DFT results

Q: What does rev-vdW-DF2 give for Ru(dmbd) adsorbed on Ru/Si-terminated CsCl-type RuSi(110) precovered with 14.4 Si per nm² (0.97 nm² cell, dmbd: 2,3-dimethylbutadiene)?
A: The shortest bond from adsorbate Ru to surface Si is 2.35 Å, the longest Ru-C bond length within the adsorbate is 2.24 Å and the longest C-C bond length within the adsorbate is 1.50 Å.